formula, case, method, remark, change in adsorption energy from the clean surface (positive if weaker) [eV]
NH3 adsorbed on the Ru(0001) surface with 2.5 preadsorbed acetylacetonate ligands per nm², "1.59 nm² cell, acac: acetylacetonate", rev-vdW-DF2, this method missed its lab check on clean surfaces; the clean surface's cell may differ in width, -0.37
"SiH3SiH2* on (CH3)3CN-precovered Mo(110), 1.7 (CH3)3CN nm⁻²", 1.75 nm² cell, rev-vdW-DF2, this method missed its lab check on clean surfaces; the clean surface's cell may differ in width, -0.14